Computed values

| Compound | Symmetry | System | Functional | Result |
|---|---|---|---|---|
| Y2GeO5 (yttrium oxyorthogermanate) | #62 | n-type carriers | r²SCAN + spin-orbit coupling | thermoelectric power at 300 K and a carrier density of 1e+18 cm⁻³ -400 μV K⁻¹; thermoelectric power at 300 K and a carrier density of 1e+19 cm⁻³ -209 μV K⁻¹; thermoelectric power at 300 K and a carrier density of 1e+20 cm⁻³ -67 μV K⁻¹ |
| Nb2S9 | #2 | p-type conduction | HSE06 + spin-orbit coupling | thermoelectric power at 300 K and a carrier density of 1e+18 cm⁻³ 623 μV K⁻¹; thermoelectric power at 300 K and a carrier density of 1e+19 cm⁻³ 425 μV K⁻¹; thermoelectric power at 300 K and a carrier density of 1e+20 cm⁻³ 233 μV K⁻¹; thermoelectric power at 300 K and a carrier density of 1e+21 cm⁻³ 59 μV K⁻¹ |